Calculated properties

GGA-PBEsol gives a neutral vacant Y site (Va_Y) (6-fold site) in monoclinic Y₄Ir₄Ga (space group C2/m, monoclinic) (27 atoms/cell) a DOS within ~0.4 eV of EF of 0.606 states/eV per atom. mBEEF gives Hf2BC3 (space group Imm2) a DOS within ~0.4 eV of EF of 0.284 states/eV per atom. GGA-PBEsol predicts that a neutral vacant N site (Va_N) (site 1 of 3) in trigonal Ta₄WC₂N₃ (space group P3m1, trigonal) (40 atoms/cell) has a DOS within ~0.4 eV of EF of 0.291 states/eV per atom. GGA-PBEsol predicts that tetragonal Zr₃PdHg₄ (space group I4/mmm, tetragonal) has a DOS within ~0.4 eV of EF of 0.940 states/eV per atom, a Voigt–Reuss–Hill shear modulus of 32.37 GPa, a Young's modulus (Voigt–Reuss–Hill average) of 88.93 GPa, a highest zone-center phonon frequency of the computed cell of 203.8 cm-1, a ν_VRH of 0.374 and a polycrystalline longitudinal elastic wave velocity vl of 3.617 km s⁻¹. HSE gives As on the Se site (As_Se) (next to 3 Cu and 1 Si) in orthorhombic Cu₂SiSe₃ (space group Imm2, orthorhombic) (on 1 of 15 sublattice sites) a DOS within ~0.4 eV of EF of 0.102 states/eV per atom. r2SCAN+rVV10 predicts that trigonal Zr₄TiNbN₆ (space group P3m1, trigonal) has a DOS within ~0.4 eV of EF of 0.372 states/eV per atom. r2SCAN+rVV10 gives CaCo2SiGe (space group I4mm) a DOS within ~0.4 eV of EF of 0.436 states/eV per atom. r2SCAN+SOC predicts that Br on the Se site (Br_Se) in tetragonal La₅GaSe₄ (space group I4/m, tetragonal) (on 1 of 12 sublattice sites) has a DOS within ~0.4 eV of EF of 0.483 states/eV per atom. OFR2 gives a neutral O interstitial in LaSc2O4 (space group Fd-3m) (56-atom cell) a DOS within ~0.4 eV of EF of 0.206 states/eV per atom. HSE gives neutral interstitial Cs (Csᵢ) in tetragonal Cs₂PdCuCl₆ (space group I4/mmm, tetragonal) (30 atoms/cell) a DOS within ~0.4 eV of EF of 0.101 states/eV per atom. HSE predicts that ScTi2Ir9 (space group P4/mmm) has a DOS within ~0.4 eV of EF of 0.657 states/eV per atom, a Voigt–Reuss–Hill shear modulus of 185.5 GPa, a Young's modulus (Voigt–Reuss–Hill average) of 464.0 GPa, a C11 of 481.3 GPa, a C12 of 228.5 GPa and a C13 of 222.6 GPa. r²SCAN predicts that a neutral vacant Sr site (Va_Sr) (site 2 of 2) in tetragonal Sr₃ScIn₁₂ (space group P4/mmm, tetragonal) (32 atoms/cell) has a DOS within ~0.4 eV of EF of 0.496 states/eV per atom. r2SCAN+D3(BJ)-ATM predicts that Mo on the Au site (Mo_Au) in cubic AuIn₂ (space group Fm-3m, cubic) (on 1 of 8 sublattice sites) has a DOS within ~0.4 eV of EF of 0.373 states/eV per atom. TASK gives Pt substituting for Ni (site 3 of 5) in Ni12AlSi3 (space group P4/mmm) (8.33% Pt) a DOS within ~0.4 eV of EF of 0.755 states/eV per atom. mBEEF predicts that Pd on the Au site (Pd_Au) in monoclinic Zr₂AuAl₂ (space group C2/m, monoclinic) (dopant: Pd, 8.33%) has a DOS within ~0.4 eV of EF of 0.613 states/eV per atom. r²SCAN gives a neutral Li interstitial in Sc2PAs (space group R-3m) (28-atom cell) a DOS within ~0.4 eV of EF of 0.139 states/eV per atom. GGA-PBEsol gives Li on the Nb site (Li_Nb) in A15 Nb₃Te (dopant: Li, 16.7%) a DOS within ~0.4 eV of EF of 0.676 states/eV per atom. r2SCAN+SOC gives W on the Ru site (W_Ru) in hexagonal RuB (space group P-6m2, hexagonal) (on 1 of 18 sublattice sites) a DOS within ~0.4 eV of EF of 0.320 states/eV per atom. GGA-PBEsol gives Sn on the Al site (Sn_Al) in hexagonal PtZn₂Al (space group P6₃/mmc, hexagonal) (on 1 of 8 sublattice sites) a DOS within ~0.4 eV of EF of 0.215 states/eV per atom. HSE gives tetragonal HfZr₄N₄ (space group I4/m, tetragonal) a DOS within ~0.4 eV of EF of 0.340 states/eV per atom. HSE predicts that In on the Sn site (In_Sn) in tetragonal Pd₉Ag₂Sn (space group P4/mmm, tetragonal) (on 1 of 4 sublattice sites) has a DOS within ~0.4 eV of EF of 0.582 states/eV per atom. GGA-PBEsol predicts that orthorhombic Ti₃CoNi₂ (space group Immm, orthorhombic) has a DOS within ~0.4 eV of EF of 0.944 states/eV per atom and a TiCo–TiNi mixing energy (Immm endmembers as reference) of 8.598 meV per atom. r²SCAN predicts that Sc on the Ti site (Sc_Ti) in corundum-type Ti₂O₃ (on 1 of 16 sublattice sites) has a DOS within ~0.4 eV of EF of 0.437 states/eV per atom. r2SCAN+rVV10 predicts that orthorhombic TiCoGe (space group Cmc2₁, orthorhombic) has a DOS within ~0.4 eV of EF of 0.793 states/eV per atom.